Computed values

Sr2PbO4-type SnCd2O4, neutral Al interstitial defect, 28-atom supercell, elemental reference states | r²SCAN | formation energy 1.3 eV
Sn3Y10As3 in P-62m, neutral O interstitial defect, 32-atom supercell, elemental reference states | DFT-LDA (remark: doubtful: it includes the strain energy of another functional's geometry) | formation energy -6.1 eV
Ir4YGe6 in I-42m, neutral H interstitial defect, 33-atom supercell, elemental reference states | r²SCAN | formation energy 1.0 eV
AlAgAu2 in P4/mmm, neutral Al-on-Au antisite defect, 32-atom supercell, elemental reference states | GGA-PBEsol | formation energy 0.3 eV
NbLaO4 in P2/c, neutral Cu interstitial defect, 24-atom supercell, elemental reference states | PET-OMat-S (machine-learned potential) | formation energy 2.9 eV
ScGaAl2N4 in Cmmm, neutral Sc vacancy, 32-atom cell, from the pure elements | SCAN+rVV10 (remark: doubtful: it includes the strain energy of another functional's geometry) | formation energy 8.7 eV
MnMoV2 in P4/mmm, neutral Mo-site vacancy, 32-atom supercell, elemental reference states | OFR2 (remark: doubtful: it includes the strain energy of another functional's geometry) | formation energy 3.0 eV
WVGeSi3 in Amm2, neutral Ge-site vacancy, 36-atom supercell, elemental reference states | SCAN (remark: doubtful: it includes the strain energy of another functional's geometry) | formation energy 2.5 eV
Tl2CaO4 in Cmcm, neutral Tl-site vacancy, 42-atom supercell, elemental reference states | HSE (remark: doubtful: it includes the strain energy of another functional's geometry) | formation energy 6.2 eV
SrMgCu2 in P63/mmc, neutral Mg-on-Cu antisite, 32-atom cell, from the pure elements | r²SCAN | formation energy 0.5 eV
SnGe2C in P-6m2, neutral Ge-site vacancy (next to 4 Ge), 32-atom supercell, elemental reference states | GAM (remark: doubtful: it includes the strain energy of another functional's geometry) | formation energy 0.5 eV
Pd2OCl2 in I41/amd, neutral Cl-site vacancy, 30-atom supercell, elemental reference states | DFT-LDA (remark: doubtful: it includes the strain energy of another functional's geometry) | formation energy 3.1 eV
W3NbSe4Te4 in P3m1, neutral Te-site vacancy (site 3 of 4), 36-atom supercell, elemental reference states | rev-vdW-DF2 (remark: doubtful: it includes the strain energy of another functional's geometry) | formation energy 1.8 eV
SnIn2Ti5 in I4/mmm, neutral Sn-site vacancy, 40-atom supercell, elemental reference states | r²SCAN | formation energy 4.7 eV
ZnCsAs in P-6m2, neutral Zn-site vacancy, 36-atom supercell, elemental reference states | SOGGA (remark: doubtful: it includes the strain energy of another functional's geometry) | formation energy 2.0 eV
Ir3TiLa2Si4 in P-4m2, neutral H interstitial defect, 30-atom supercell, elemental reference states | SOGGA (remark: doubtful: it includes the strain energy of another functional's geometry) | formation energy -0.2 eV